DFT results

1. NaBaHfNbO6 (space group F-43m): PBEsol enthalpy of formation -3.0 eV atom⁻¹
2. RuGa (space group Immm, no. 71): PET-MAD-S 1.6 (machine-learned potential) arithmetic mean of the Voigt and Reuss shear moduli 68.55 GPa, VRH Young's modulus 182.8 GPa, Voigt-Reuss-Hill Poisson ratio ν_VRH 0.333, longitudinal sound speed in the polycrystalline material 5.250 km/s, polycrystalline shear wave velocity 2.626 km/s, Debye temperature derived from elastic moduli 361.6 K
3. Fe₃Pd₃Pt₂ (space group Pmmm, no. 47): SevenNet-0 (machine-learned potential) enthalpy of formation -0.1 eV atom⁻¹
4. Zr₅TaSi₄ (space group P4/m, no. 83): SCAN optical reflectance for 589 nm light 49.60 %, 589 nm refractive index 3.271, extinction coefficient at 589 nm 2.779, 193 nm refractive index 2.156, extinction coefficient at 193 nm 2.441
5. La₂CoIr₃B₄C₂ (space group C222, no. 21): SevenNet-l3i5 (machine-learned potential) volume 13 A^3/atom
6. Au₃Mg (space group I4/mmm, no. 139), under uniaxial strain of +2% in the [001] direction, other dimensions fixed: r2SCAN density of states within about 0.2 eV of the Fermi energy 0.284 states/eV per atom, mean carrier speed at the Fermi energy 12.19 10⁵ m/s, strain-induced change in total energy 3.214 meV/atom, uniaxial stress (tension positive) 2.954 GPa
7. Nb₂V₃N₅ (space group P6̄m2, no. 187): LDA (remark: doubtful: it includes the strain energy of another functional's geometry) enthalpy of formation -1.5 eV atom⁻¹
8. NbVBr₆ (space group Fm3̄m, no. 225), P = 3 GPa: PBEsol volume 31 A^3/atom
9. AuSnBi (space group C2, no. 5): HSE06 (remark: doubtful: it includes the strain energy of another functional's geometry) enthalpy of formation 0.0 eV atom⁻¹
10. Be₂CuAlTe₄ (space group I4̄2m, no. 121): r2SCAN Debye temperature derived from elastic moduli 288.9 K
11. TiFe₂Sn (space group P4/mmm, no. 123): RPA@PBEsol (remark: doubtful: it includes the strain energy of another functional's geometry) enthalpy of formation -0.2 eV atom⁻¹
12. YPd₅Al₄ (space group P4/mmm, no. 123): PBEsol B0 149 GPa